{"compound": "the reaction MoO2(acac)2* → MoO2(CH3C(O)CC(CH3)O)(acac)* + H* on Mo(110) precovered with 11.4 Si per nm²", "system": "1.75 nm² cell, acac: acetylacetonate", "method": "rev-vdW-DF2", "remark": "the barrier may be too high, as the path starts above the reactants' lowest state", "C-H distance in the transition state (breaking bond) [Å]": 1.59, "magnitude of the transition state's imaginary frequency (rigid slab) [cm-1]": 1020, "net Bader charge on the adsorbate in the transition state [e]": -4.35, "zero-point correction to the forward barrier [eV]": -0.16}
{"compound": "InGaZnO4 (amorphous, low density, 4.75 g/cm³)", "system": "O atom (bonded to 1 In and 2 Ga; 3.32 Å from the defect) at an O vacancy (charge 0; the missing O was bonded to 3 In and 1 Ga; nearest metals In at 2.0 Å, Ga at 2.0 Å, In at 2.2 Å, In at 2.5 Å and Zn at 3.5 Å)", "method": "DFT-r2SCAN", "remark": "not checked against measurements; a learned potential made the glass; with the core hole its sign may differ", "initial-state O 1s binding-energy shift (relative to its element's mean in the defect-free film) [eV]": -0.24, "initial-state O 1s binding-energy shift (relative to the same atom without the defect) [eV]": -0.11}
{"compound": "amorphous SiOCN with 11% H (modelled as Si40O40N18C10H14)", "system": "one NH3 molecule, at one cell's bottleneck, in a ring of 10 Si, 3 N and 7 O atoms, centred 2.12 Å from the nearest atom of the undisturbed glass, closest contact H to H 1.96 Å", "method": "rev-vdW-DF2 on r2SCAN+rVV10 geometries", "remark": "not checked against measurements; the glass is a bond-switching model", "barrier to permeation (highest point of the easiest path through the glass, relative to the free gas) [eV]": -0.12, "barrier to diffusion (highest point of the easiest path through the glass, relative to the lowest site) [eV]": 0.52}
{"compound": "gas-phase dissociative ionization e⁻ + nPrCHO → CH2CHO + C2H5⁺ + 2 e⁻", "system": "parent molecule: butanal", "method": "PBE0-D3(BJ)//ωB97X-D3(BJ)", "thermochemical threshold energy at 0 K [eV]": 11.49}
{"compound": "alpha-quartz SiO2", "space_group": "P3221", "system": "N on O's site next to S on O's site, charge +1, atom: Si with 3 O at 1.59 to 1.61 Å and 1 S at 2.29 Å, 2.3 Å from the defect", "method": "r2SCAN ΔSCF", "remark": "such values missed their lab check; the frozen core may make Si's shifts 10 to 20% too large", "core-level Si 2p binding-energy shift (relative to the perfect crystal) [eV]": 0.97, "initial-state part of the Si 2p shift (relative to the perfect crystal) [eV]": 1.56, "final-state (screening) part of the Si 2p shift (relative to the perfect crystal) [eV]": -0.59}
{"compound": "single Cu adatom on bare hexagonal La2O3(0001)", "system": "prior to any reaction with the substrate", "method": "HSE06+D3(BJ)//r2SCAN+rVV10", "remark": "the same calculation in r2SCAN+rVV10 missed its lab check", "binding energy against the free atom (positive if bound) [eV]": 1.11}
{"compound": "an isolated pair of neutral Ti and Tc atoms", "system": "lowest electronic state found, head-on collision, by centre-of-mass energy", "method": "scalar-relativistic MP2", "remark": "not checked against measurements; less sure, as one determinant describes the pair poorly", "distance of closest approach (at 300 eV) [Å]": 0.796}
{"compound": "pristine Ru(0001)", "system": "Cl atom (in Cl3Ti; bonded to Ti, and to Ru of the surface; one of 2 alike) of the adsorbed product of the step TiCl4 → TiCl3* + Cl*, areal coverage of 0.99 per square nanometer", "method": "r2SCAN ΔSCF on r2SCAN+rVV10 geometries", "remark": "not checked against measurements; the product may have lower forms", "core-level Cl 2p3/2 binding-energy shift (relative to Cl bonded to Ti in gaseous TiCl4, after adding the adsorbate-free surface's work function) [eV]": -2.25, "initial-state part of the Cl 2p3/2 shift (relative to Cl bonded to Ti in gaseous TiCl4, after adding the adsorbate-free surface's work function) [eV]": 0.16, "final-state (screening) part of the Cl 2p3/2 shift (relative to Cl bonded to Ti in gaseous TiCl4, after adding the adsorbate-free surface's work function) [eV]": -2.41}